Computed values

Compound; Symmetry; Case; Method; Monolayer VBM Cl(s) fraction [%]; Cl p contribution to the monolayer valence band maximum [%]; Monolayer VBM Ho(s) fraction [%]; Contribution of holmium d orbitals to the top of the valence band of an isolated single layer [%]; Monolayer VBM O(s) fraction [%]; O p contribution to the monolayer valence band maximum [%]
holmium oxide chloride; R-3m; orbitals: Cl Ho O; r2SCAN+rVV10; 0.00; 40; 0.00; 2; 0.00; 56